| compound | symmetry | theory | result |
|---|---|---|---|
| tetragonal MgPd<sub>2</sub>PtB | P4/mmm, no. 123 | r2SCAN meta-GGA | mean atoms-in-molecules (AIM) basin volume for Mg 6.0 Å³; mean atoms-in-molecules (AIM) basin volume for Pd 18.9 Å³; mean atoms-in-molecules (AIM) basin volume for Pt 22.4 Å³; mean atoms-in-molecules (AIM) basin volume for B 5.9 Å³ |
| Gd5V2O12 | C2 | HSE06 hybrid DFT | calculated band gap 2.74 eV |
| tetragonal MgTi<sub>2</sub>Pt<sub>2</sub> | P4/mbm, no. 127 | r2SCAN meta-GGA | imaginary dielectric function ε<sub>2</sub> (interband only) at 3 eV 11; imaginary dielectric function ε<sub>2</sub> (interband only) at 5 eV 13 |
| tetragonal Ca<sub>2</sub>RhPd<sub>3</sub>Sb<sub>4</sub> | P-4m2, no. 115 | r2SCAN meta-GGA | unscreened intraband plasma energy 4.01 eV; smallest principal value of unscreened ħω_p 2.30 eV; lowest plasmon energy 13.65 eV; Q<sub>LSP</sub> (−ε′/ε″) at 633 nm 0.70; α<sub>s</sub> (opaque sample) 40 %; luminous transmittance of a 10 nm thick film 50 % |